Compound; Space group; System; Method; Remark; Result
IrCuGe₂; Pnnm; -; WC; -; density of states within about 0.2 eV of the Fermi level 0.361 states/eV per atom
MnP-type chromium monoarsenide; -; (010) face, slab thickness = 7.2 Å; r2SCAN; -; "density of states within about 0.4 eV of the Fermi level 0.389 states/eV per atom; spin polarisation near the Fermi level 78.72 %; largest spin moment on one atom 3.061 μB"
InGaP2; P3m1; (11-20) surface, 8.0 Å film; PBEsol; -; "mean distance to the nearest neighbour 2.377 Å; distance between the film's outermost nuclei 6.671 Å; shortest distance between two atoms 2.303 Å"
W₃MoSe₈; Pmm2; Cl_Se defect (site 3 of 4), substituted fraction x = 1/16; PBE+D3(BJ); -; substitution energy 1.02 eV
Si₃Ge; P4̄m2; -; PET-OMat-S (machine-learned potential); -; elastic Debye temperature 513.6 K
TaNbP2; Imm2; -; HSE06; doubtful: the step to a band edge, which was taken from another method's bands, may not hold here; computed band gap 0.00 eV
NbSeSBr₂; C2/m; -; MACE-MPA-0+D3(BJ) (machine-learned potential); -; bulk modulus 34 GPa
YAl₂N₃; Cmc2₁; -; PBEsol; -; volume 12.4 Å³/atom
AlGa2B3N6; Cm; (010) surface, 4.3 Å film; r2SCAN; -; electron affinity 3.99 eV
TiSiC2; P63mc; neutral Si-on-C antisite (next to 3 Si and 1 Ti), 32-atom cell; HSE03; -; "computed widest gap near the Fermi level 0.612 eV; computed gap between filled and empty levels 0.612 eV"
GaAlO₃; P1; V_O⁰ defect (site 5 of 6), 30 atoms per supercell; PBEsol; -; "mean outward shift of the defect site's first shell of neighbours -0.058 Å; largest shift of a host atom 0.423 Å"
MnFeAl2Sn2; P-4m2; -; PBEsol; -; energy of formation -0.11 eV/atom
SnSTe; F-43m; -; PBE; -; "lattice constant a 11.26 Å; density 5.184 g/cm³; mean distance to the nearest neighbour 2.746 Å; shortest distance between two atoms 2.617 Å"
MnGaGe; P4/nmm; (001) face, slab thickness = 11.7 Å; PBE; -; surface energy 1.07 J/m2
Al₆P₂As₃Sb; Cm; (010) face, slab thickness = 6.1 Å; SCAN; doubtful: it includes the strain energy of another functional's geometry; surface energy 0.85 J/m2
InAl₂N₃; P3m1; (112̄0) face, slab thickness = 6.5 Å; HSE06@PBE; -; computed smallest direct gap 2.250 eV
SnSi2Ge3; Imm2; (010) surface, 12.1 Å film, hydrogen-capped; PBE; -; computed smallest direct gap 0.610 eV
GaVC₂; P6₃mc; (112̄0) face, slab thickness = 5.0 Å; PW91; doubtful: it includes the strain energy of another functional's geometry; surface energy 1.89 J/m2
Sc₂InAlN₄; C2/m; (010) face, slab thickness = 7.9 Å; PBE; -; "mean distance to the nearest neighbour 2.059 Å; distance between the film's outermost nuclei 6.376 Å; shortest distance between two atoms 1.905 Å"
CdS; -; (110) film, about 15 Å thick, with Se for the outermost S; HSE06@PBE; -; ionization energy 6.35 eV
K₅Ba₂Sb₃; I4/mmm; -; LDA; -; computed band gap 0.49 eV
GeSi5C5Sn; R3; P substituting for Si (site 2 of 3), 1 in 10; PBE+D3; doubtful: it includes the strain energy of another functional's geometry; substitution energy 0.99 eV
BeZnSnGeP₄; I4̄; -; PET-OMAD-S (machine-learned potential); -; volume 19.6 Å³/atom
Ru₄GeP; P4mm; -; r2SCAN; -; "lattice constant a 3.788 Å; lattice constant c 5.897 Å; density 9.968 g/cm³; mean distance to the nearest neighbour 2.323 Å; mean distance from P to its 5 nearest neighbours 2.339 Å"